| formula | space group | case | theory | V/N [Å³ per atom] |
|---|---|---|---|---|
| AlGaZn2 | C2/m | - | HISS | 15.9 |
| MgScAu2 | P4/mmm | - | PET-MAD-S 1.6 (machine-learned potential) | 18.8 |
| GeO4Ti | I-4m2 | -2% biaxial strain in the (001) plane | PBEsol | 10.9 |
| Cu4Ir3Pt | P4/mmm | - | PBEsol | 13.0 |